| compound | system | theory | remark | segregation energy from a substitutional site in bulk IrAl (negative if bound) (most stable site) [eV] |
|---|---|---|---|---|
| Mn substituting for Ir at the Σ3 (112)[1-10] symmetric tilt grain boundary in CsCl-type IrAl | one solute atom per 0.88 nm² | PBEsol | not checked against measurements | 0.84 |